Computed values

r2SCAN run on Mg atom occupying an W site in amorphous Ru46W28N26, arithmetic mean over sites (remark: a learned potential made the glass) finished: net Bader charge of Mg = 1.67 e, Bader region volume of the Mg atom = 5.0 Å3, μ(Mg) = 0 μB, first-neighbour distance of the Mg atom = 2.05 Å
r2SCAN run on Ta5N6 (space group P63/mcm), Mg on Ta's site, the lowest of the inequivalent sites finished: Mg Bader charge = 1.73 e, Mg magnetic moment = 0 μB, defect relaxation volume = -1.4 Å3, nearest Mg–N separation = 2.14 Å
r2SCAN run on ZrN (space group Fm-3m), Mg migration by the interstitial mechanism finished: q_Bader(Mg) at the transition state = 1.57 e, local magnetic moment on Mg in the transition state = 0 μB, relaxation volume at the saddle point = 20.3 Å3, minimum Mg-N distance at the transition state = 1.87 Å, minimum Mg-Zr distance at the transition state = 2.25 Å
r2SCAN run on zincblende GaP (space group F-43m, cubic), Mg at the Ga position neighboring O at the P position, charge -2, atom: Mg with 1 O at 1.98 Å, 3 P at 2.58 to 2.63 Å and 1 Ga at 2.88 Å, part of the defect finished: net Bader charge on Mg in the ground state = 1.59 e
r2SCAN run on MgO (space group Fm-3m), Na on Mg's site, charge -1, atom: Mg with 6 O at 2.00 to 2.11 Å, 4.2 Å from the defect finished: net Bader charge on Mg in the ground state = 1.67 e, shift in the QTAIM atomic charge of Mg from its value in the defect-free crystal = 0.00 e
r²SCAN+rVV10 run on free-standing monolayer 1T-PtSe2 with one Pt vacancy and one adsorbed Mg atom, deposited from above, final relaxed position finished: net Bader charge of Mg = 1.35 e, minimum Mg–Se separation = 2.56 Å
r2SCAN run on MoSi2 (space group I4/mmm, tetragonal), Mg at the Si position finished: Mg Bader charge = 1.58 e, Mg magnetic moment = 0 μB, defect relaxation volume = 4.8 Å3, nearest Mg–Si separation = 2.59 Å, nearest Mg–Mo separation = 2.67 Å
r2SCAN run on Mo (space group Im-3m, cubic), brittle cleavage along a (100) sheet of Mg solutes occupying Mo lattice sites, Γ_Mg = 2.52 nm⁻² (1 per 4 primitive 2D cells), cell charge q = 0, cut between atomic planes spaced by 1.58 Å, post-cleavage state with Mg on the geometry-optimized surface (remark: r2SCAN probably overstates the clean faces' magnetism) finished: Mg Bader charge = 1.26 e, nearest Mg–Mo separation = 2.912 Å, height h_Mg above the highest host surface atom = 0.51 Å